DFT results

crystal, system, method, remark, result
α-cristobalite SiO2(101) slab with 4.9 single Si–OH groups per square nanometer of surface, "reaction La-O-H* + Zr(NMe2)4 → La-O-Zr(NMe2)3* + HNMe2 (next cycle's ligand exchange; following O-H* + LaCp3 → O-La(C5H5)2* + CpH and then O-La(C5H5)2* + H2O → O-La(C5H5)(OH)* + CpH and then O-La(C5H5)(OH)* + H2O → O-La(OH)2* + CpH; the grafted La is bonded to two O and two OH of the surface), 1.63 nm² cell", HSE06-D3(BJ)//r²SCAN+rVV10, r2SCAN+rVV10 missed its lab check on barriers; a barrierless path may exist; a lower path may exist; other bonds change too; the starting surface has a lower form, Ea (from the adsorbed state) 0.92 eV
Si(111):Cl (1 Cl per top Si), "etch step (*Si)3SiCl + H2O(g) → (*Si)2SiCl(OH) + *SiH (H2O breaking the Si-Si back bond), 1.15 nm² cell", rev-vdW-DF2//r²SCAN+rVV10, r2SCAN+rVV10 missed its lab check on barriers, energy barrier from the adsorbed reactants to the transition state 2.16 eV; energy of the transition state with respect to the infinitely separated reactants 2.06 eV; energy barrier for the reverse reaction 1.61 eV; overall forward barrier (maximum energy rise between any two states in reaction order) 2.16 eV